FeIn$_{31}$Sn$_{16}$Se$_{16}$ (iron indium tin selenide) (P2) / r2SCAN+rVV10 / shear modulus 17 GPa / Young's modulus 44 GPa
BiInO$_{2}$ (bismuth indium oxide) (P6$_{3}$/mmc) / r2SCAN+rVV10 / shear modulus 42 GPa / Young's modulus 113 GPa
InSb$_{3}$Te$_{6}$ (P2$_{1}$/m) / r2SCAN+rVV10 / shear modulus 8 GPa / Young's modulus 20 GPa
Cu$_{3}$BeS$_{4}$ (copper beryllium sulfide) (I$\bar{4}$2m) / r2SCAN meta-GGA / shear modulus 29 GPa / Young's modulus 79 GPa
CaTi3O (Cmcm) / r2SCAN meta-GGA / shear modulus 42 GPa / Young's modulus 105 GPa
LaY2Ge4 (Immm) / r2SCAN meta-GGA / shear modulus 35 GPa / Young's modulus 91 GPa
ordered In$_{0.75}$Al$_{0.25}$P (P$\bar{4}$3m) / r2SCAN meta-GGA / shear modulus 38 GPa / Young's modulus 97 GPa
ScNi$_{2}$In intermetallic (Fm$\bar{3}$m) / r2SCAN+rVV10 / shear modulus 62 GPa / Young's modulus 162 GPa
Li$_{5}$Hg$_{6}$Ga intermetallic (Cmmm) / r2SCAN meta-GGA / shear modulus 15 GPa / Young's modulus 40 GPa
VNi$_{15}$Al$_{4}$ intermetallic (R$\bar{3}$m) / r2SCAN meta-GGA / shear modulus 106 GPa / Young's modulus 273 GPa
MgAg$_{2}$SiSe$_{3}$S (Pc) / r2SCAN meta-GGA / shear modulus 15 GPa / Young's modulus 41 GPa
RuB$_{26}$N$_{27}$ (Cm) / r2SCAN+rVV10 / shear modulus 94 GPa / Young's modulus 231 GPa